r2SCAN+D3(BJ) gives a freestanding sheet of WSSe in #8 (2 layers) (remark: doubtful) an electron affinity of 3.69 eV. PBEsol predicts that a freestanding sheet of BiSb3TeSe5 has an electron affinity of 4.92 eV.